Calculated properties

Calculations on an In atom (neighbours O at 2.13, 2.17, 2.20 and 2.32 Å; nearest metal Zn at 2.97 Å; 2.26 Å from the defect) with the most spin in its sphere at an O vacancy (charge +1; the missing O was bonded to 2 In, 1 Ga and 1 Zn; nearest metals Zn at 2.2 Å, In at 2.3 Å, In at 2.3 Å, Ga at 2.5 Å and Zn at 3.3 Å) in amorphous InGaZnO4 with r²SCAN (remark: a learned potential made the glass; the structure isn't a minimum in HSE06; it may ionize in a larger cell; this form is never the stable one in HSE06) yield a net s spin on the atom (in its PAW sphere) of 0.147 electrons, a net p spin on the atom (in its PAW sphere) of 0.074 electrons and a net d spin on the atom (in its PAW sphere) of 0.001 electrons.
Calculations on an O atom (neighbours Ga at 1.86 Å (which has 4 O), Ga at 1.91 Å (3 O), In at 2.09 Å (6 O); 3.94 Å from the defect) at an O vacancy holding one H (charge 0; as H on metal; the missing O was bonded to 1 In, 1 Ga and 1 Zn; nearest metals In at 1.9 Å, Zn at 2.1 Å, Ga at 2.3 Å, In at 3.3 Å and In at 3.4 Å) in amorphous In-Ga-Zn-O (In:Ga:Zn = 2:3:1) with LAK on r2SCAN geometries (remark: a learned potential made the glass; it may ionize in a larger cell; this form is never the stable one in HSE06) yield a net s spin on the atom (in its PAW sphere) of 0.006 electrons and a net p spin on the atom (in its PAW sphere) of 0.045 electrons.